DFT results

| crystal | space group | system | method | result | measured |
|---|---|---|---|---|---|
| Hf3In2Ga | No. 57 | - | r2SCAN meta-GGA | volume 20.6 Å³/atom | - |
| In3WO6 | No. 230 | - | r2SCAN meta-GGA | formation energy -1.64 eV/atom | - |
| Sr2InGaO5 | P21/c | - | r2SCAN meta-GGA | formation energy -2.49 eV/atom | - |
| PtAlO2 | No. 166 | - | r2SCAN meta-GGA | magnetic moment 0.00 μB/atom | - |
| MgCu4Sn | No. 216 | (331)-oriented surface | r2SCAN meta-GGA | surface energy 1.46 J/m2 | - |
| BaSc2Se4 | No. 10 | (111)-oriented surface | r2SCAN meta-GGA | ionization potential 5.01 eV | - |
| Co3Ga | No. 123 | - | r2SCAN meta-GGA | largest atomic moment 2.15 μB; magnetisation 1.25 T; size of the spin polarisation at Fermi level 31 %; lead of parallel spins over the best other order 95 meV per magnetic atom | - |
| scheelite-type ScVO4 | I41/a | - | r2SCAN meta-GGA | density 4.25 g/cm³; cohesive energy 6.46 eV/atom | ScVO4 (I41/amd): density = 3600 kg/m³ |
| Sc2GaTiO6 | R-3 | - | r2SCAN+U | volume 12.8 Å³/atom | - |
| FeSn2Ge | No. 64 | - | r2SCAN meta-GGA | formation energy 0.16 eV/atom | - |
| LaW4O12 | No. 229 | - | r2SCAN meta-GGA | volume 13.5 Å³/atom | - |
| Mn6O6TeF6 | No. 148 | - | r2SCAN meta-GGA | shear modulus 37 GPa; Young's modulus 99 GPa | - |